DFT (LDA) predicts that Pd$_3$Al [Pm$\bar{3}$m, No. 221] (remark: doubtful: it includes the strain energy of another functional's geometry) has a formation energy from the elements of -0.63 eV atom⁻¹. DFT-PBEsol predicts that ScInTeSe [Pm] (2 + 2 superlattice) has a formation energy from the elements of -0.96 eV atom⁻¹. PET-MAD-S 1.6 (machine-learned potential) predicts that LiCu2Pd2In [Imm2] (1 + 1 superlattice) has a formation energy from the elements of -0.29 eV atom⁻¹. RPA@r2SCAN predicts that Ru$_2$Al$_3$ [I4/mmm, No. 139] has a formation energy from the elements of -0.70 eV atom⁻¹.